Simulation summary

formula; case; theory; remark; segregation energy from an interstitial site in bulk Al3Sc (negative if bound) [eV]
interstitial C at the coincidence interface of Al3Sc(111) with N-terminated wurtzite AlN(000-1); lowest-energy interstitial site, 1 solute per 1.16 nm², 4:13 surface-cell coincidence, twist 13.9°, AlN strain 3.2% and 3.2%; DFT (r2SCAN); "not checked against measurements; an idealized interface, with no sites tried inside the AlN"; -1.31